crystal, case, method, remark, result
heavily Bi-doped Si₃Ge (P-4m2) with 2.08% substitution on the Si sublattice (7.5×10²⁰ cm⁻³), "ordered alloy, periodic array of neutral dopants, site beside 2 Si and 2 Ge, at the undoped r2SCAN lattice, site symmetry mm2", r²SCAN, "not checked against measurements; another form is close in energy, and other methods may prefer it", "difference in Fermi level depth in the conduction band (with SOC minus without, undoped host, rigid bands, equal electron count) 0.000 eV"
"He–Pt pair (neutral atoms, isolated)", "lowest-lying state found, unrestricted orbitals", scalar-relativistic PBE0, unlike r2SCAN's, number of excess majority-spin electrons at a distance of 1.8 Å 0.00